We ran LC-ωPBE-D3(BJ)/SMD//B3LYP-D4 on the aqueous cleavage of the Si-Si bond of SiH2(SiH3)-SiH3 (a cluster model of silicon) by HF with acetic acid (3 further explicit waters, etchant at 1 mol/L, its parts already together, associative path) (remark: this method missed its lab check) and found that its complexation free energy at 25 °C (reactant complex minus separated reactants) is 34.5 kJ mol⁻¹, its ΔG of the adduct intermediate with respect to the separate reactants at 25 °C is 87.6 kJ mol⁻¹, its relative Gibbs free energy of transition state 2 at 25 °C (Si–Si bond cleavage and H transfer, separated reactants taken as zero) is 113.3 kJ mol⁻¹ and its Gibbs energy ΔG of the post-reactive complex relative to the reactants at infinite separation (25 °C) is -41.6 kJ mol⁻¹.
We ran ωB97M-V/C-PCM//B3LYP-D4 on the breaking of a residual Si–Cl bond in SiO<sub>2</sub> (modeled as a Si(OSiH<sub>3</sub>)<sub>3</sub>-Cl cluster) by HF<sub>2</sub>⁻ in water (3 additional explicit H₂O, etchant at 1 mol L⁻¹, associative reaction path) (remark: this method missed its lab check) and found that its complexation free energy at 25 °C (reactant complex minus separated reactants) is 43.3 kJ mol⁻¹, its ΔG‡(TS1) vs. separated reactants (Si–F formation, 25 °C) is 40.7 kJ mol⁻¹, its ΔG of the adduct intermediate with respect to the separate reactants at 25 °C is 5.3 kJ mol⁻¹, its ΔG<sub>TS2</sub> relative to the free reactants (Si-Cl breaking, T = 25 °C) is 10.6 kJ mol⁻¹ and its Gibbs energy ΔG of the post-reactive complex relative to the reactants at infinite separation (25 °C) is -49.1 kJ mol⁻¹.
We ran r2SCAN-D4/SMD//B3LYP-D4 on the aqueous cleavage of the Si-As bond of SiH2(OH)-AsH2 (a cluster model of arsenic-doped silicon) by OH⁻ (3 additional explicit H₂O, etchant at 1 mol L⁻¹, associative reaction path) (remark: this method missed its lab check) and found that its complexation free energy at 25 °C (reactant complex minus separated reactants) is -16.5 kJ mol⁻¹, its G(TS1) − G(separated reactants) for Si–O bond formation with H transfer at 25 °C is 37.0 kJ mol⁻¹, its relative free energy ΔG of the adduct IM1 at 25 °C (separated reactants taken as zero) is 0.2 kJ mol⁻¹, its second-intermediate free energy referenced to the free reactants (bond broken, entering group bonded to the centre, 25 °C) is -37.1 kJ mol⁻¹, its free energy of the third activated complex (H transfer) relative to the sum of the individual reactant free energies at 25 °C is -30.8 kJ mol⁻¹ and its Gibbs energy ΔG of the post-reactive complex relative to the reactants at infinite separation (25 °C) is -74.2 kJ mol⁻¹.
When H<sub>3</sub>PO<sub>4</sub>-assisted aqueous Si–N bond hydrolysis at Si(NH<sub>2</sub>)<sub>2</sub>-NH in the cyclic silicon nitride cluster model Si(NH<sub>2</sub>)<sub>2</sub>NH(SiH<sub>2</sub>NH)<sub>2</sub> (3 additional explicit H₂O, etchant at 1 mol L⁻¹, associative reaction path) is calculated with ωB97M-V/SMD//B3LYP-D4 (remark: this method missed its lab check), the complexation free energy at 25 °C (reactant complex minus separated reactants) is -16.7 kJ mol⁻¹, the ΔG‡(TS1) vs. separated reactants (Si–O formation, 25 °C) is 25.9 kJ mol⁻¹, the relative free energy ΔG of the adduct IM1 at 25 °C (separated reactants taken as zero) is 12.9 kJ mol⁻¹, the Gibbs free energy change from the separated reactants to the second intermediate, an adduct, at 25 °C is -36.3 kJ mol⁻¹, the free energy of the third activated complex (H transfer) relative to the sum of the individual reactant free energies at 25 °C is -11.8 kJ mol⁻¹ and the free energy of adduct intermediate IM3 with respect to the isolated reactants at 25 °C is -24.7 kJ mol⁻¹.